When AlCl₂* → AlCl* + Cl* on Al/Ru-terminated RuAl(110) is calculated with harmonic transition-state theory on RPBE//rev-vdW-DF2, the log₁₀ of the forward rate constant kf (s⁻¹) at 200 °C is 10.6, the log₁₀ of the forward rate constant kf (s⁻¹) at 300 °C is 10.9, the log₁₀ of the forward rate constant kf (s⁻¹) at 400 °C is 11.1 and the log10(k_rev/s⁻¹) at 300 °C, per site at unit coverages is 10.6.
We ran transition-state theory on RPBE//r²SCAN+rVV10 on the reaction O-WCl4* + H2O → O-WCl3(OH)* + HCl (co-reactant's ligand exchange; following O-H* + WCl5 → O-WCl4* + HCl; the grafted W is bonded to one O and one OH of the surface) on amorphous InGaZnO₄ with 6.9 OH/nm² (1.16 nm² cell) (remark: r2SCAN+rVV10 missed its lab check on barriers; a higher saddle may lie on the way; a lower path may exist; one patch of a glass that a learned potential made; the barrier may be largely the molecule's release from another site; the reference surface relaxed to a lower form; the starting fragment isn't quite the equation's) and found that its log10 of the reaction rate per free site in s⁻¹ from the gas at 1 Torr and 200 °C is -9.3, its log10 of the reaction rate per free site in s⁻¹ from the gas at 1 Torr and 300 °C is -7.5, its log10 of the reaction rate per free site in s⁻¹ from the gas at 1 Torr and 400 °C is -6.2, its log₁₀ of the first-order rate constant for reaction from the adsorbed state, in s⁻¹, at 100 °C is -3.4, its log₁₀ of the first-order rate constant for reaction from the adsorbed state, in s⁻¹, at 200 °C is 0.0 and its log₁₀ of the first-order rate constant for reaction from the adsorbed state, in s⁻¹, at 300 °C is 2.2.
When the exchange reaction GeH₄(g) + TiCl₄(g) → GeH₃Cl(g) + TiHCl₃(g) is calculated with ωB97M-V//ωB97X-D3(BJ) (remark: not checked against measurements), the reaction enthalpy ΔHr (298 K) is 94.7 kJ mol⁻¹, the ΔG of reaction at 100 °C and 1 bar is 83.0 kJ mol⁻¹, the ΔG of reaction at 200 °C and 1 bar is 79.7 kJ mol⁻¹, the ΔG of reaction at 300 °C and 1 bar is 76.4 kJ mol⁻¹ and the ΔG of reaction at 400 °C and 1 bar is 73.1 kJ mol⁻¹.
We ran r²SCAN on r²SCAN+rVV10 geometries on a surface Si atom (bonded to 3 N, and to Cl of the adsorbate; 0.4 Å above the adsorbate-free surface's top heavy atom) beside reacted HCl (split into Cl (on Si) and H (on N)) on bare (101̄0) face of beta-Si₃N₄ (coverage 0.76 per nm²) (remark: other products may be lower) and found that its Bader atomic charge q(Si) in the electronic ground state is 3.06 e and its Bader charge of Si with the core hole (hole charge included) is 2.92 e.
When the recoil ejection of HfBr from the surface of surface of amorphous HfO₂, initially bare, where 0.8 O per nm² are each replaced by 2 Br (kick along the outward normal to the group HfBr as a whole with ligands that it shared with its neighbours, which has 5 Hf-O and 1 Br-Hf bonds to the surface and whose Hf lies 1.65 Å below the highest atom, 1.19 nm² cell at 0 K) is calculated with r2SCAN (remark: not checked against measurements; a learned potential made the glass), the neutral HfBr removal energy at frozen geometry is 20.48 eV.
When an ordered monolayer of the thiol C6H5F9S (R-SH → RS* + H*, R = 1H,1H,2H,2H-perfluorohexyl, H* on a surface anion) on bare anatase TiO2(101) (2.58 molecules per nm², 1 per cell) is calculated with rev-vdW-DF2 (remark: not checked against measurements; protons moved, so the layer isn't quite the equation's product), the grafting energy per molecule from the vapour onto the ungrafted surface (favourable when negative) is -1.25 eV and the energy change per unit area on reaction of the gas with the uncoated surface (negative if energy is released) is -3.2 eV/nm².
We ran harmonic transition-state theory on rev-vdW-DF2 on the Ru(acac)2(CO)₂* → Ru(acac)(CO)₂* + acac* step on Ru(101̄5) with 5.9 CO per 100 Å² preadsorbed (1.69 nm² cell, acac: acetylacetonate) (remark: this method missed its lab check on clean surfaces' barriers; any barrier to entering the layer is left out; DFT didn't follow the whole path; may be too fast, as any rise to the separated fragments isn't counted) and found that its log10 of the reactive uptake coefficient at 300 °C, excluding site blocking by the layer is 0.0.
We ran rev-vdW-DF2 on the reaction Ni(tmeda)Cl2* → Ni(tmeda)Cl* + Cl* on Al-terminated Ni2Al3(10-11) (tmeda: tetramethylethylenediamine) (remark: this method missed its lab check; it probably has a faster way to split) and found that its Ea from the adsorbed reactant is 0.01 eV and its apparent activation energy relative to the gas-phase reactant is -4.90 eV.
We ran r2SCAN on the bound C–vacancy pair, with the vacancy on the N site, in TaN (tantalum nitride) (space group P6̄2m) (remark: not checked against measurements; the lowest interstitial has a host atom off its site, which may take a high barrier to reach; in the undisturbed crystal it would dissolve less, bind to vacancies much more strongly and perhaps move faster) and found that its common logarithm of the vacancy content per matrix atom that puts half of the C in C–vacancy complexes at 100 °C is -59.5, its common logarithm of the vacancy content per matrix atom that puts half of the C in C–vacancy complexes at 400 °C is -32.7 and its common logarithm of the vacancy content per matrix atom that puts half of the C in C–vacancy complexes at 800 °C is -20.3.
We ran HSE06 (partly with r²SCAN force constants) + T-matrix and Boltzmann transport on the point defect Sn_As in InAs (indium arsenide) (charge +1, 2 unpaired electrons, no free-carrier scattering, 1e20 defects/cm³) (remark: the same calculation in r2SCAN missed its lab check on dopants that give free carriers; leaves out scattering by the defect's spin or reorientation; rough, as its electronic state depends on the k-points) and found that its lattice thermal conductivity κL at 300 K in the mass-only approximation for defect scattering is 24.8 W m-1 K-1.
When an In atom (neighbours O at 2.10, 2.19, 2.20, 2.21 and 2.28 Å; H at 2.01 Å; nearest metal Zn at 3.17 Å; 2.01 Å from the defect) at an O vacancy holding one H (charge 0; as H on metal; the missing O was bonded to 3 In and 1 Zn; nearest metals In at 2.0 Å, In at 2.1 Å, In at 2.4 Å, Zn at 2.5 Å and Zn at 3.5 Å) in amorphous In-Ga-Zn oxide (In:Ga:Zn = 2:1:1) is calculated with r2SCAN (remark: not checked against measurements; a learned potential made the glass; it may ionize in a larger cell; this method's Ga and In couplings were 30 to 70% too small in two measured radicals; the isotropic part lacks core polarization; this form is never the stable one in HSE06), the ¹¹⁵In Fermi contact hyperfine coupling is 647 MHz, the principal hyperfine parameter Aii of ¹¹⁵In (smallest in magnitude) is 622 MHz, the intermediate-magnitude principal value of the ¹¹⁵In hyperfine tensor is 625 MHz and the largest-magnitude eigenvalue of the In-115 hyperfine matrix is 695 MHz.
We ran HSE06 on a La_Al-Y_Al pair in α-alumina (space group R3̄c) (charge -1, spin 1/2, about C1 symmetry, nucleus: La with 9 O at 2.18 to 3.06 Å, part of the defect, 3.37 Å from the atom with the most spin) (remark: hardly checked against measurements for such a metal; the isotropic part lacks core polarization) and found that its smallest-magnitude principal value of the HFC tensor A(¹³⁹La) is 109 MHz, its intermediate-magnitude principal value of the ¹³⁹La hyperfine tensor is 123 MHz and its eigenvalue of the ¹³⁹La hyperfine interaction tensor with the largest absolute value is 139 MHz.